Computed values

Crystal, Method, Remark, Dissociation energy at 0 K [eV]
fragmentation of gaseous SnBr2I⁺ to SnBrI⁺ and a neutral Br atom, ωB97M-V//ωB97X-D3(BJ), not checked against measurements, 2.44
gas-phase dissociation InH3(NHMe2)⁻ (in loosely held pieces) → InH2(NHMe2) + H⁻, ωB97M-V//ωB97X-D3(BJ), not checked against measurements; the ion is at best metastable; a dipole-bound anion wouldn't show in this basis, 2.34
gas-phase dissociation GeH2Me⁻ → GeHMe⁻ + H, ωB97M-V//ωB97X-D3(BJ), not checked against measurements, 3.01
breakup of the free negative ion SnH3(NCO)⁻ into SnH2(NCO)⁻ and H fragments, ωB97M-V//ωB97X-D3(BJ), not checked against measurements, 1.00
gas-phase dissociation TiCp(NMe2)⁻ → Ti(NMe2)⁻ + Cp, ωB97M-V//ωB97X-D3(BJ), not checked against measurements; a ground state's spin is unsure; more diffuse functions might bind the anion more, 3.62
gas-phase fragmentation of the NbO(OH)3⁻ anion to NbO(OH)2⁻ and neutral OH, ωB97M-V//ωB97X-D3(BJ), not checked against measurements, 4.33
gas-phase dissociation Sn(OtBu)4⁺ (rearranged) → Sn(OtBu)3 + OtBu⁺ (rearranged), ωB97M-V//ωB97X-D3(BJ), not checked against measurements, 0.95
unimolecular decomposition of gaseous Co(SiH3)⁺ to SiH3⁺ and atomic cobalt, ωB97M-V//ωB97X-D3(BJ), not checked against measurements, 2.94